Simulation summary

Within r²SCAN, the Σ41 (443)[1-10] symmetric tilt grain boundary in bcc Ta (remark: not checked against measurements) is found to have a work of cleaving the perfect crystal on the boundary's planes of 5.84 J/m².